We ran r2SCAN+rVV10 on a freestanding Hf0.5Zr0.5O2 membrane with (001) faces and 6 cation layers, derived from the tetragonal P42/nmc polymorph (orientation referred to a 3.6 Å × 3.6 Å × 5.2 Å cell, cation planes alternately Hf and Zr, 1 surface O replaced 1:1 with NH per 26 Å² on each face) (remark: not checked against measurements) and found that its cation interlayer relaxation Δd_1,2 vs. bulk (counted from the surface inward, top and bottom averaged) is 0.5 %, its cation interlayer relaxation Δd_2,3 vs. bulk (counted from the surface inward, top and bottom averaged) is 0.7 % and its cation interlayer relaxation Δd_3,4 vs. bulk (counted from the surface inward, top and bottom averaged) is 0.5 %.